Computed values

MoCo3Ni4 (space group I4/mmm) by r²SCAN (remark: metallic, and in good metals electrons carry most of the heat) -> bulk/shear modulus ratio 2.17, speed of longitudinal sound waves 6.17 km s⁻¹, shear-wave speed c_s 3.30 km s⁻¹, Debye-averaged speed of sound 3.69 km s⁻¹, Debye temperature 491 K, minimum lattice thermal conductivity 1.4 W/m-K
Ba5AgAu2 (space group I4/mcm) by r²SCAN (remark: metallic, and in good metals electrons carry most of the heat) -> bulk/shear modulus ratio 3.45, speed of longitudinal sound waves 2.13 km s⁻¹, shear-wave speed c_s 0.97 km s⁻¹, Debye-averaged speed of sound 1.10 km s⁻¹, Debye temperature 96 K, minimum lattice thermal conductivity 0.19 W/m-K
Ni(VO)2(PO4)2·4H2O (space group I4/m) by r2SCAN+U -> bulk/shear modulus ratio 2.30, speed of longitudinal sound waves 6.58 km s⁻¹, shear-wave speed c_s 3.45 km s⁻¹, Debye-averaged speed of sound 3.86 km s⁻¹, Debye temperature 541 K, minimum lattice thermal conductivity 1.7 W/m-K
La3YIn4 (space group P4/mmm) by r²SCAN (remark: metallic, and in good metals electrons carry most of the heat) -> bulk/shear modulus ratio 2.22, speed of longitudinal sound waves 3.58 km s⁻¹, shear-wave speed c_s 1.90 km s⁻¹, Debye-averaged speed of sound 2.12 km s⁻¹, Debye temperature 204 K, minimum lattice thermal conductivity 0.43 W/m-K
HoIrGe (space group Pnma) by r²SCAN (remark: metallic, and in good metals electrons carry most of the heat) -> bulk/shear modulus ratio 2.08, speed of longitudinal sound waves 4.36 km s⁻¹, shear-wave speed c_s 2.36 km s⁻¹, Debye-averaged speed of sound 2.63 km s⁻¹, Debye temperature 297 K, minimum lattice thermal conductivity 0.73 W/m-K
TiNi12Si3 (space group P4/mmm) by r²SCAN (remark: metallic, and in good metals electrons carry most of the heat) -> bulk/shear modulus ratio 2.13, speed of longitudinal sound waves 6.82 km s⁻¹, shear-wave speed c_s 3.67 km s⁻¹, Debye-averaged speed of sound 4.09 km s⁻¹, Debye temperature 554 K, minimum lattice thermal conductivity 1.6 W/m-K
Nd2As4O9 (space group P-1) by r²SCAN -> bulk/shear modulus ratio 1.39, speed of longitudinal sound waves 3.69 km s⁻¹, shear-wave speed c_s 2.24 km s⁻¹, Debye-averaged speed of sound 2.47 km s⁻¹, Debye temperature 293 K, minimum lattice thermal conductivity 0.72 W/m-K
Sr3Pd2As4 (space group C2/m) by r²SCAN (remark: metallic, and in good metals electrons carry most of the heat) -> bulk/shear modulus ratio 1.95, speed of longitudinal sound waves 4.29 km s⁻¹, shear-wave speed c_s 2.37 km s⁻¹, Debye-averaged speed of sound 2.64 km s⁻¹, Debye temperature 273 K, minimum lattice thermal conductivity 0.61 W/m-K
CH3EuO7S (space group P43) by r2SCAN+rVV10 -> bulk/shear modulus ratio 2.04, speed of longitudinal sound waves 5.20 km s⁻¹, shear-wave speed c_s 2.84 km s⁻¹, Debye-averaged speed of sound 3.16 km s⁻¹, Debye temperature 430 K, minimum lattice thermal conductivity 1.3 W/m-K
Nb3Mn8Ir (space group P3m1) by r²SCAN (remark: metallic, and in good metals electrons carry most of the heat) -> bulk/shear modulus ratio 1.21, speed of longitudinal sound waves 5.09 km s⁻¹, shear-wave speed c_s 3.20 km s⁻¹, Debye-averaged speed of sound 3.52 km s⁻¹, Debye temperature 432 K, minimum lattice thermal conductivity 1.1 W/m-K
U3Pd3Sb4 (space group I-43d) by r²SCAN -> bulk/shear modulus ratio 2.12, speed of longitudinal sound waves 3.78 km s⁻¹, shear-wave speed c_s 2.03 km s⁻¹, Debye-averaged speed of sound 2.27 km s⁻¹, Debye temperature 236 K, minimum lattice thermal conductivity 0.53 W/m-K
Ru2ZnAl3 (space group P4/mmm) by r²SCAN (remark: metallic, and in good metals electrons carry most of the heat) -> bulk/shear modulus ratio 1.71, speed of longitudinal sound waves 6.58 km s⁻¹, shear-wave speed c_s 3.77 km s⁻¹, Debye-averaged speed of sound 4.19 km s⁻¹, Debye temperature 522 K, minimum lattice thermal conductivity 1.4 W/m-K
SmMoO4F (space group P21/c) by r²SCAN -> bulk/shear modulus ratio 2.39, speed of longitudinal sound waves 5.00 km s⁻¹, shear-wave speed c_s 2.59 km s⁻¹, Debye-averaged speed of sound 2.90 km s⁻¹, Debye temperature 352 K, minimum lattice thermal conductivity 0.94 W/m-K
BaV(BO3)2 (space group R-3) by r2SCAN+U -> bulk/shear modulus ratio 2.28, speed of longitudinal sound waves 6.27 km s⁻¹, shear-wave speed c_s 3.30 km s⁻¹, Debye-averaged speed of sound 3.69 km s⁻¹, Debye temperature 482 K, minimum lattice thermal conductivity 1.4 W/m-K
Sc2In3 (space group Fdd2) by r²SCAN (remark: metallic, and in good metals electrons carry most of the heat) -> bulk/shear modulus ratio 2.03, speed of longitudinal sound waves 4.30 km s⁻¹, shear-wave speed c_s 2.34 km s⁻¹, Debye-averaged speed of sound 2.61 km s⁻¹, Debye temperature 274 K, minimum lattice thermal conductivity 0.62 W/m-K
Ba2Ni2ClF7 (space group P21/m) by r2SCAN+U -> bulk/shear modulus ratio 2.12, speed of longitudinal sound waves 4.69 km s⁻¹, shear-wave speed c_s 2.52 km s⁻¹, Debye-averaged speed of sound 2.82 km s⁻¹, Debye temperature 336 K, minimum lattice thermal conductivity 0.87 W/m-K